amorphous HfO₂ with 6.7 OH/nm², reaction O-[C3H9Si]* + Hf(MeCp)2Me2 → O-Hf(MeCp)2Me* + [C3H9Si]Me (Hf(MeCp)2Me2 = dimethylbis(methylcyclopentadienyl)hafnium) at a full inhibitor layer of (dimethylamino)trimethylsilane (bound by SiMe3(NMe2) + H* → SiC3H9* + C2H7N; 2.5 per nm²), 1.19 nm² cell, gas at 10 Pa / transition-state theory on rev-vdW-DF2//r2SCAN+rVV10 (remark: not checked against measurements; from a constrained structure, not a true saddle; one patch of a glass that a learned potential made; with estimated vibrations) / log10 of the rate constant of the reaction from the adsorbed state in s⁻¹ (250 °C): -25.1
monoclinic indium gallium zinc oxide (InGaZnO₄) in P2/m, #10, Sn substituting for Ga next to a F interstitial defect, Ga and Zn ordered in rows, charge +1, spin 1/2, about Cs symmetry, nucleus: Zn with 4 O at 1.96 to 1.99 Å, 3.53 Å from the atom with the most spin, mean of 2 alike / PBEsol on HSE06 geometries / quadrupole coupling eQVzz/h of ⁶⁷Zn: 8.40 MHz / net spin on the atom (in its Voronoi cell): 0.012 electrons
the gas-phase reaction Te(NiPr2)2 → TeH(NiPr2) + iPrN=CMe2 / PBE0-D3(BJ) (remark: not checked against measurements) / reaction enthalpy at 298 K: 47.7 kJ/mol / reaction entropy at 298 K and 1 bar: 209 J/(mol K)
gaseous MoF2, name: molybdenum difluoride / B2GP-PLYP-D3(BJ)//ωB97X-D3(BJ) (remark: not checked against measurements; spin-contaminated) / vertical electron affinity: 0.93 eV